formula	symmetry	method	result
Sr2YBiSe5	C2/m	DFT (r2SCAN)	crystallographic density Dx 5.10 g/cm^3; signed distance to the hull of all other phases (positive above) 27 meV atom⁻¹; cohesive energy (E_coh) 4.28 eV per atom
BiFe2SbO6	R3	r2SCAN+U	largest site-resolved magnetic moment 3.92 μB; magnetic polarization J 0.00 T; ferromagnetic stabilization energy relative to the lowest competing magnetic order -204 meV per magnetic atom